Computed values

| Formula | Method | Valence offset (film less substrate) [eV] | Conduction offset (film less substrate) [eV] |
|---|---|---|---|
| cubic SrF₂(111) grown on trigonal La₂O₂Se(0001) | r2SCAN+rVV10 with HSE06 band edges | -4.49 | 1.32 |